Calculated properties

compound  space group  case  functional  remark  ionization potential [eV]
PtOF2  Pca21  sheet, 1 layer  HSE06+D3  -  10.51
orthorhombic dicopper trioxide (Cu₂O₃)  Fdd2  (010)-oriented surface, 8.9 Å film  LDA+U  -  7.24
monoclinic BaLa₂SnO₆  P2₁/c  (001)-oriented surface, 4.4 Å film  HISS  -  4.60
orthorhombic ordered K₀.₆Na₀.₄I  Immm  (100)-oriented surface, 9.5 Å film  DFT (r2SCAN)  -  5.68
monoclinic In₂HfCl₂Br₄  C2/m  (001)-oriented surface, 11.9 Å film  HLE17  -  7.93
trigonal MgZn₂O₃  P-3m1  (11-20)-oriented surface, 9.0 Å film  OFR2  -  4.91
monoclinic ordered SnS₀.₂₅Se₁.₇₅  Cm  2D sheet, 1 layer  r2SCAN+D3(BJ)  doubtful  6.31
CsRbTlBi  -  (010)-oriented slab, about 9 Å thick (on the ordered crystal's own axes), with K for the outermost Rb  DFT (r2SCAN)  -  2.11
tetragonal Rb₂SiH₅F  I4mm  (100)-oriented surface, 8.6 Å film  DFT (LDA)  -  4.37
Sn5HgSe6  C2/m  (010) surface, 12.5 Å film  hybrid DFT (HSE06)  doubtful: this k-mesh is coarse for a metal  4.58
tetragonal Al₂AsBi  I-42d  (110)-oriented surface, 8.5 Å film  DFT-PBEsol  -  4.82
monoclinic Cs₂AuCdO  P2₁/m  (010)-oriented surface, 9.7 Å film  DFT-PBEsol  -  2.55